DFT results

We ran r²SCAN on a Zn atom (bonded to 3 O; 2.64 Å from the defect) at interstitial H (charge +1; as a hydroxyl; nearest metals Zn at 2.4 Å, Ga at 2.5 Å, Zn at 2.6 Å, Zn at 2.8 Å and Zn at 2.9 Å) in amorphous In-Ga-Zn oxide (In:Ga:Zn = 1:3:6) (remark: not checked against measurements; a learned potential made the glass; without the cell's charged background, about 0.2 eV higher per unit of positive charge; with the core hole its sign may differ) and found that its Zn 1s binding energy shift without final-state effects, relative to the Zn average in the defect-free film is 0.56 eV and its initial-state Zn 1s core-level shift (CLS) from the same atom's binding energy in the pristine structure is 0.28 eV. When a Pca2_1 Hf0.5Zr0.5O2 (110) slab in vacuum (4 cation layers) (polar axis c, Hf and Zr in alternate planes, bare) is calculated with r²SCAN+rVV10 (remark: not checked against measurements), the out-of-plane distance between metal-ion layers 1 and 2, numbered from each free surface and averaged over the two is 1.216 Å and the out-of-plane distance between metal-ion layers 2 and 3, numbered from each free surface and averaged over the two is 2.384 Å. We ran DD-PBE0 on N on O's site in amorphous Ga-Zn oxide (Ga:Zn = 1:1) (at an O site originally bonded to Ga at 1.80 Å, Ga at 1.83 Å, Zn at 1.95 Å) (remark: a learned potential made the glass; not checked against measurements, and a related check on crystals missed; one site in one model) and found that its transition level ε(+/-) measured down from the CBM is 1.63 eV and its transition level ε(+/-) measured from the VBM is 2.61 eV. We ran optB88-vdW//rev-vdW-DF2 on SiH2SiH2(ads) → 2 SiH2(ads) on CoSi(100) with Co/Si termination (remark: the same calculation in rev-vdW-DF2 missed its lab check; the saddle has no imaginary mode on a rigid slab) and found that its activation energy from the adsorbed reactant is 0.58 eV.